{"compound": "β-Si3N4", "space_group": "P63/m", "system": "hydrogen interstitial next to aluminum replacing silicon, charge -1, spin 1/2, about Cs symmetry, nucleus: Si with 4 N at 1.73 to 1.74 Å, 2.71 Å from the atom with the most spin", "method": "DD-PBE0 on HSE06 geometries", "remark": "this charge is never the stable one", "atomic spin population (Voronoi partitioning) [electrons]": -0.001}
{"compound": "monoclinic HfO2", "system": "fluorine interstitial next to aluminum replacing hafnium, charge -1, spin 1/2, about C1 symmetry, nucleus: F with 3 Hf at 2.12 to 2.66 Å and 3 O at 2.36 to 2.42 Å, part of the defect, 2.36 Å from the atom with the most spin", "method": "r2SCAN on HSE06 geometries", "remark": "this charge is never the stable one", "atomic spin population (Voronoi partitioning) [electrons]": 0.001}
{"compound": "4H-SiC", "system": "oxygen interstitial next to fluorine replacing carbon, 4H polytype, charge 0, spin 1/2, on the quasi-cubic site of C, about Cs symmetry, nucleus: Si with 4 C at 1.88 to 1.89 Å, 2.91 Å from the atom with the most spin, mean of 2 alike", "method": "PBEsol on HSE06 geometries", "remark": "probably depends on the cell's size", "atomic spin population (Voronoi partitioning) [electrons]": 0.003}
{"compound": "Si", "system": "hydrogen interstitial next to germanium at a substitutional site, charge 0, spin 1/2, about C3v symmetry, nucleus: Si with 1 H at 1.58 Å and 3 Si at 2.32 Å, 3.29 Å from the atom with the most spin", "method": "PBEsol on HSE06 geometries", "remark": "this charge is never the stable one; probably depends on the cell's size", "atomic spin population (Voronoi partitioning) [electrons]": 0.098}
{"compound": "low quartz (SiO2)", "system": "copper interstitial next to aluminum replacing silicon, charge -1, spin 1/2, about C2 symmetry, nucleus: Cu with 2 O at 2.07 Å and 1 Si at 2.30 Å, part of the defect and with the most spin", "method": "HSE06", "remark": "this charge is never the stable one", "atomic spin population (Voronoi partitioning) [electrons]": 0.324, "site-projected net spin of s character (PAW sphere) [electrons]": 0.119, "spin-up minus spin-down p occupation in the atom's PAW sphere [electrons]": 0.031, "atomic d spin population ρ_d (PAW sphere) [electrons]": -0.049}
{"compound": "GaAs", "system": "carbon interstitial, charge +1, spin 1/2, about C2v symmetry, nucleus: Ga with 1 C at 1.90 Å and 2 As at 2.36 Å, 1.9 Å from the atom with the most spin", "method": "PBEsol on HSE06 geometries", "atomic spin population (Voronoi partitioning) [electrons]": 0.002}
{"compound": "alpha-Al2O3", "space_group": "R-3c", "system": "iron replacing aluminum, charge 0, spin 5/2, about C3 symmetry, nucleus: Fe with 6 O at 1.92 to 2.07 Å, part of the defect and with the most spin", "method": "DD-PBE0 on HSE06 geometries", "atomic spin population (Voronoi partitioning) [electrons]": 4.329}
{"compound": "zinc-blende SiGe", "system": "hydrogen interstitial next to a silicon monovacancy, an ordered alloy, charge -1, spin 1, about C3v symmetry, nucleus: Si with 4 Ge at 2.40 to 2.41 Å, 6.19 Å from the atom with the most spin, mean of 6 alike", "method": "HSE06", "atomic spin population (Voronoi partitioning) [electrons]": 0.017, "site-projected net spin of s character (PAW sphere) [electrons]": 0.001, "spin-up minus spin-down p occupation in the atom's PAW sphere [electrons]": 0.007}
{"compound": "tetragonal ZrSiO4", "space_group": "I41/amd", "system": "zirconium monovacancy, charge +1, spin 1/2, about C1 symmetry, nucleus: O with 1 Si at 1.63 Å and 2 Zr at 2.11 to 2.32 Å, 2.77 Å from the atom with the most spin", "method": "r2SCAN on HSE06 geometries", "remark": "the state is in doubt", "atomic spin population (Voronoi partitioning) [electrons]": 0.036}
{"compound": "rutile TiO2", "system": "hydrogen interstitial next to the hydrogen interstitial, charge 0, spin 1, about C1 symmetry, nucleus: Ti with 6 O at 1.98 to 2.04 Å, with the most spin", "method": "r2SCAN on HSE06 geometries", "atomic spin population (Voronoi partitioning) [electrons]": 0.505}
{"compound": "ZnO", "system": "zinc monovacancy next to fluorine replacing oxygen, charge +1, spin 1, about Cs symmetry, nucleus: F with 3 Zn at 2.05 to 2.06 Å, part of the defect, 3.61 Å from the atom with the most spin", "method": "PBEsol on HSE06 geometries", "atomic spin population (Voronoi partitioning) [electrons]": 0.002}
{"compound": "InGaZnO4", "space_group": "P2/m", "system": "Mg on Zn's site next to interstitial F, Ga and Zn ordered in rows, charge 0, spin 1/2, about C1 symmetry, nucleus: F with 1 Ga at 1.85 Å and 1 Mg at 1.88 Å, part of the defect, 2.26 Å from the atom with the most spin", "method": "HSE06", "remark": "a lower, rearranged state exists", "atomic spin population (Voronoi partitioning) [electrons]": 0.030, "site-projected net spin of s character (PAW sphere) [electrons]": 0.001, "spin-up minus spin-down p occupation in the atom's PAW sphere [electrons]": 0.029}